First-principles data

When Li2PdSb (F-43m) is calculated with DFT-r2SCAN, the CIELAB lightness L* is 49, the CIE 1976 a* coordinate is 60, the colour coordinate b* is -3 and the CIELAB chroma is 60. We ran DFT-r2SCAN on LaCu2Zn (P6_3/mmc) and found that its CIELAB lightness L* is 81, its CIE 1976 a* coordinate is 0.00, its colour coordinate b* is 7 and its CIELAB chroma is 7. When Zr2Cu3AuAl2 (P3m1) is calculated with DFT-r2SCAN, the CIELAB lightness L* is 76, the CIE 1976 a* coordinate is 0.00, the colour coordinate b* is 0.00 and the CIELAB chroma is 1. We ran r2SCAN+rVV10 on Y2ZnBi4 (P-4m2) and found that its CIELAB lightness L* is 76, its CIE 1976 a* coordinate is 1, its colour coordinate b* is -3 and its CIELAB chroma is 4.